| crystal | space group | method | R(450 nm) [%] | R(550 nm) [%] | R(633 nm) [%] | R(650 nm) [%] |
|---|---|---|---|---|---|---|
| LiSn2SbTe4 | P2/m | r²SCAN+rVV10 | 57 | 64 | 66 | 66 |